Computed values

Al2NbVO8 [Pmma, orthorhombic], (001) in-plane biaxial strain of +2.4%, no out-of-plane cell relaxation
functional: DFT (PBEsol)
remark: doubtful
mean electron mass: 4.11 m_e

CsNa2P [R3m]
functional: hybrid DFT (HSE06)
lattice constant a: 4.986 Å
lattice constant c: 19.45 Å
density: 2.498 g/cm³
mean distance to the nearest neighbour: 3.041 Å

HfZrTi2S4Se4 [C2/m], at 1 GPa
functional: r²SCAN+D3(BJ)
volume: 21.6 Å³/atom

Au5Ga3 [P4/mmm, tetragonal]
functional: r²SCAN+SOC
remark: doubtful: it includes the strain energy of another functional's geometry
energy of formation: -0.09 eV/atom

Li2ZnTi3O8 [P213], +0.8% biaxial strain in the (001) plane
functional: PET-MAD-S 1.6 (machine-learned potential)
volume: 10.4 Å³/atom

NdCuGa3 [I4mm]
functional: DFT (PBEsol)
net moment: 0.68 μB/atom

RaSnCl6 [R-3]
functional: DFT (PBEsol)
bulk modulus: 22 GPa

Cu6GaSb [Pmm2, orthorhombic], at 10 GPa
functional: DFT-LDA
density of states within about 0.2 eV of the Fermi level: 0.256 states/eV per atom

Mg2ZnBN3 [P6_3/mmc, hexagonal], -2.25% (0001) biaxial strain
functional: MN12-L
computed smallest direct gap: 0.981 eV

VFeAs2 [Pmc2_1, orthorhombic], ↑↓↑↓ spin order
functional: DFT-LDA
density of states within about 0.4 eV of the Fermi level: 0.960 states/eV per atom
largest spin moment on one atom: 0.743 μB
energy relative to the parallel start: 29.16 meV per Fe atom

Sr3In3Ge2TaO14 [P321]
functional: SCAN
remark: doubtful: it includes the strain energy of another functional's geometry
energy of formation: -2.48 eV/atom

C6H22Br4N2Sn [P-1, triclinic]
functional: rVV10
mean electron mass: 0.97 m_e

USn [P4/mmm, tetragonal]
functional: DFT-LDA
density of states within about 0.2 eV of the Fermi level: 2.232 states/eV per atom
mean Fermi velocity: 1.693 10⁵ m/s
spin polarisation near the Fermi level: 45.18 %
largest spin moment on one atom: 1.615 μB

Na2LaRuO6 [Fm-3m]
functional: BEEF-vdW
energy of formation: -1.66 eV/atom

KCNTe [Pbcm]
functional: DFT (PBEsol)
mean electron mass: 0.77 m_e

Cu2Se3 [Immm]
functional: AM05
computed band gap: 0.00 eV